{"compound": "trigonal RbLaSnBr6", "space_group": "P312", "system": "-1% biaxial strain in the (11-20) plane", "method": "DFT (r2SCAN)", "volume per atom [Å3/atom]": 41}
{"compound": "rhombohedral Ga5PAsSb3", "space_group": "R3m", "system": "+1.5% uniaxial strain along [11-20], other dimensions held", "method": "DFT-PBEsol", "minimum optical phonon frequency ω_min at the Γ point (imaginary modes negative) [cm^-1]": 34.75}